{"compound": "Cu(C4H4N2)(SCN)", "space_group": "#4", "method": "r2SCAN+rVV10", "mdh* [m₀]": 4.8, "NV (300 K) [cm⁻³]": 2.6e+20, "valence-band separation Ev1 − Ev2 [eV]": 0.02}
{"compound": "Ag5Bi2Br12 (silver bismuth bromide)", "space_group": "#2", "method": "r2SCAN+rVV10", "Ag 4d partial density of states at the Fermi level per eV per Ag atom": 0.31, "Bi 6s partial density of states at the Fermi level per eV per Bi atom": 0.001, "Bi 6p partial density of states at the Fermi level per eV per Bi atom": 0.006, "Br 4p partial density of states at the Fermi level per eV per Br atom": 0.23}
{"compound": "Y-Ag compound YAg2", "space_group": "#74", "method": "DFT (r2SCAN)", "maximum ρλ over the transport axes [×10⁻¹⁶ Ω m²]": 20.4}
{"compound": "Ca6Bi3P (calcium bismuth phosphide)", "space_group": "#14", "method": "hybrid DFT (HSE06)", "calculated Eg [eV]": 1.06}